Simulation summary

formula & symmetry & theory & mean imaginary part of the interband dielectric function from 800 to 2500 nm \\
\hline
Y4RhIn3 & P4/mmm & DFT-r2SCAN & 32 \\
MgPdCuAu & #47 & DFT-r2SCAN & 37 \\
Ba2MgPt4Sb3 & P-4m2 & DFT-r2SCAN & 20 \\
LiLa2Rh4P3 & #115 & DFT-r2SCAN & 29 \\